vdW-DF-cx predicts that Ta3Pb2S6 (R3m) has an area-normalized exfoliation energy of 28.9 meV Å⁻².